Simulation summary

1. transition state of the gas-phase ligand exchange MoCp2Cl2 + SiH3N(CH3)2 → Mo(N(CH3)2)Cp2Cl + SiH3Cl, reaction step 1 of 2 on the singlet potential energy surface: ωB97X-D3(BJ) Si-Cl distance (bond that the reaction forms) 2.84 Å, Si-Cl Mayer bond order (bond that the reaction forms) 0.22
2. gas-phase ligand-exchange TS for RhCl3 + SiH(CH3)3 → RhHCl2 + SiCl(CH3)3, on the triplet potential energy surface: ωB97X-D3(BJ) Si-Cl distance (forming bond) 2.57 Å, Si-Cl Mayer bond order (forming bond) 0.34